DFT results

DFT-r2SCAN predicts that Cr2MnFeAl2 intermetallic [P4mm, #99] has a mean atomic volume of 14 A^3/atom.
DFT-r2SCAN predicts that N2 O1 Zr6 [Pnnm, #58] has an incompressibility of 164 GPa.
DFT-r2SCAN gives the zirconium fluoride Zr36F [P-3m1, #164] (no spin) a density of 6.44 g/cc, an energy of cohesion of 5.66 eV atom⁻¹ and a N(E_F) of 0.771 per eV per atom.
r²SCAN+rVV10 gives Ca2 O7 Rb2 Si2 [P-31m, #162] a mean atomic volume of 14 A^3/atom.